DFT results

Formula; Symmetry; Method; Cell volume per atom [Å³ per atom]
trigonal MgZn5O6; P3m1; DFT (PBEsol); 11.9